| Crystal | Case | Method | Remark | Initial-state ΔBE(Ga 1s) vs. the Ga mean in the defect-free film [eV] | Ga 1s binding energy shift without final-state effects, relative to the same atom in the absence of the defect [eV] |
|---|---|---|---|---|---|
| melt-quenched amorphous InGaZnO₄ (quench rate 3 K/ps) | Ga atom (bonded to 4 O; 3.60 Å from the defect) at an O vacancy (charge 0; the missing O was bonded to 2 In, 1 Ga and 1 Zn; nearest metals Zn at 1.5 Å, In at 1.9 Å, Ga at 2.1 Å, In at 3.0 Å and Ga at 3.6 Å) | DFT-r2SCAN | not checked against measurements; a learned potential made the glass; includes a lasting rearrangement of the glass; with the core hole its sign may differ | -0.01 | 0.08 |